Simulation summary

## AlH(CH3)I adsorbate on Al3Ti(110), Al-terminated
rev-vdW-DF2 results
Al-H bond length within the adsorbate: 1.83 Å
Al-I bond length within the adsorbate: 2.88 Å